Simulation summary

RPBE on r2SCAN geometries gives one impact of a neutral 25 eV Cl atom on Si(100)-(2×1):F with one F per dimer Si atom (impinging normally, impact parameters 1.31 Å (Si, 2.5 Å below the top) and 0.63 Å (Si, 3.9 Å below the top), slab 0 K) (remark: not checked against measurements; not converged with the k-mesh; one trajectory, not a mean) a net energy change after the Cl impact: relaxed slab with the Cl plus whatever left it at rest, minus pristine slab plus free Cl of 3.08 eV.